We ran DFT-HSE06 on Ti<sub>3</sub>Fe<sub>3</sub>As<sub>2</sub>P (P-6, #174) (remark: doubtful: it includes the strain energy of another functional's geometry) and found that its mixing enthalpy with respect to P-62m TiFeP and P-62m TiFeAs is -2.344 meV per atom.